Simulation summary

Calculations on Zr2Se in P63/mmc (+1.5% (11-20) biaxial strain, out-of-plane dimension fixed) with GFN1-xTB (tight binding) (remark: doubtful: it relaxed to a cell whose proportions differ from the given one's by over 8%) yield a lowest optical phonon at the zone centre (negative if imaginary) of 28.25 cm⁻¹.